Calculated properties

At the ωB97M-V/SMD//B3LYP-D4 level, Si nitride Si-N scission by HF (SiF₃-NHSiH₃ cluster, aqueous phase) (1 further explicit water, etchant at 1 mol/L, associative path) (remark: this method missed its lab check; rough, as its top isn't a saddle; ωB97M-V's Si-N barriers are far below those from measured etch rates) shows a gas-phase electronic component of the free-energy barrier at 25 °C of 32.1 kJ mol⁻¹, a contribution of implicit solvation to the free energy of activation at 25 °C of 35.9 kJ mol⁻¹, a ZPE contribution to ΔG‡ at 25 °C of -11.5 kJ mol⁻¹, a thermal contribution to the activation enthalpy (excluding zero-point energy) at 25 °C of 3.3 kJ mol⁻¹ and an entropy term (-TΔS) of the free energy barrier at 25 °C of -9.3 kJ mol⁻¹.

According to ωB97M-V/SMD//B3LYP-D4, the aqueous cleavage of the Si-O bond of SiF-O at a corner of the cage Si4O6, whose other corners bear H (a cluster model of SiO2) by F⁻ (plus 3 explicit H2O, etchant conc. 1 M, proceeding associatively) (remark: this method missed its lab check) has a gas-phase electronic component of the free-energy barrier at 25 °C of -37.6 kJ mol⁻¹, a contribution of implicit solvation to the free energy of activation at 25 °C of 11.3 kJ mol⁻¹, a ZPE contribution to ΔG‡ at 25 °C of 6.8 kJ mol⁻¹ and a thermal contribution to the activation enthalpy (excluding zero-point energy) at 25 °C of 0.2 kJ mol⁻¹.

According to ωB97M-V/SMD//B3LYP-D4, the aqueous hydrolysis of the silicon model compound SiF₃-SiH₂OH at the Si-Si bond (microsolvated by 3 additional waters, in pure water, associative channel) (remark: this method missed its lab check) has a gas-phase electronic component of the free-energy barrier at 25 °C of 73.0 kJ mol⁻¹, a contribution of implicit solvation to the free energy of activation at 25 °C of -38.3 kJ mol⁻¹, a ZPE contribution to ΔG‡ at 25 °C of 4.1 kJ mol⁻¹, a thermal contribution to the activation enthalpy (excluding zero-point energy) at 25 °C of -0.7 kJ mol⁻¹ and an entropy term (-TΔS) of the free energy barrier at 25 °C of 45.5 kJ mol⁻¹.

At the ωB97M-V/SMD//B3LYP-D4 level, HF-induced splitting of SiF₃-OSi(OH)₃ (SiO₂ model cluster) at its Si–O bond under aqueous conditions (no explicit water beyond the model, etchant concentration 1 mol·L⁻¹, associative mechanism) (remark: this method missed its lab check) shows a gas-phase electronic component of the free-energy barrier at 25 °C of 67.7 kJ mol⁻¹, a contribution of implicit solvation to the free energy of activation at 25 °C of 4.1 kJ mol⁻¹, a ZPE contribution to ΔG‡ at 25 °C of -1.0 kJ mol⁻¹, a thermal contribution to the activation enthalpy (excluding zero-point energy) at 25 °C of -3.0 kJ mol⁻¹ and an entropy term (-TΔS) of the free energy barrier at 25 °C of 34.0 kJ mol⁻¹.